First-principles data

Sn4S3Se5 in Cm
functional: DFT-LDA
remark: doubtful: the gap is so narrow that the bands may be inverted
effective mass of electrons: 0.25 m_0

ZrSiC2 in P3m1, ordered P3m1 structure with 38% unlike-atom pairs
functional: DFT (PBE)
remark: doubtful: the gap is so narrow that the bands may be inverted
effective mass of electrons: 0.80 m_0

W2Mo2Se7Te in P3m1
functional: vdW-DF-C09
effective mass of electrons: 0.82 m_0

CdCu3SnSiO8 in R3m, (0001)-plane biaxial strain: -3%
functional: DFT (PBEsol)
remark: doubtful: the gap is so narrow that the bands may be inverted
effective mass of electrons: 1.84 m_0

MgCd3O4 in P-43m
functional: vdW-DF2
effective mass of electrons: 0.13 m_0

Sn4S7Se in R3m, uniaxially strained by +0.75% along [1-100]
functional: DFT (PBE)
effective mass of electrons: 0.43 m_0

WMoTe4 in P-3m1
functional: DFT (PBEsol)
effective mass of electrons: 0.48 m_0

TlAsF6 in R-3
functional: DFT (PBEsol)
effective mass of electrons: 1.02 m_0

TiSiC2 in P3m1
functional: DFT (PBE)
effective mass of electrons: 0.78 m_0

Cd5Zn2S7 in R3m
functional: DFT (PBEsol)
effective mass of electrons: 0.13 m_0

HfSnO4 in P4/mmm, on the lattice of HfTiO4
functional: r2SCAN meta-GGA
effective mass of electrons: 0.46 m_0

KYSn2O6 in Amm2
functional: DFT (PBEsol)
effective mass of electrons: 0.22 m_0

InGa2N3 in Cm, (100)-plane biaxial strain: -1%
functional: DFT (PBE)
effective mass of electrons: 0.09 m_0

half-Heusler TiCoSb
functional: DFT (PBEsol)
effective mass of electrons: 2.07 m_0

LiGaNCl in R3m
functional: DFT-LDA
effective mass of electrons: 0.24 m_0

MgWO4 in I41/amd
functional: TPSS
effective mass of electrons: 1.65 m_0

Sc3Al2N5 in R-3m
functional: DFT (PBE)
effective mass of electrons: 0.33 m_0

cubic ZnSe, (001)-plane biaxial strain: +2.4%
functional: DFT (PBEsol)
effective mass of electrons: 0.09 m_0
expt.: unstrained ZnSe (zincblende, F-43m): electron mass = 0.14 m_e

K2AuAs in Cmcm, +1% biaxial strain in the (001) plane
functional: GLLB-SC
effective mass of electrons: 0.36 m_0

MgZrTiO5 in Amm2
functional: r2SCAN meta-GGA
remark: doubtful
effective mass of electrons: 2.93 m_0

SnSi11 in Cm
functional: GFN1-xTB (tight binding)
remark: doubtful
effective mass of electrons: 0.41 m_0

GeSi5N8 in Pm, (001)-plane biaxial strain: -1%
functional: DFT (PBEsol)
remark: doubtful
effective mass of electrons: 0.47 m_0

Cs2RbInF6 in Fm-3m
functional: DFT (PBEsol)
effective mass of electrons: 0.50 m_0

Pb2SbTaO6 in Amm2
functional: DFT (PBEsol)
effective mass of electrons: 0.60 m_0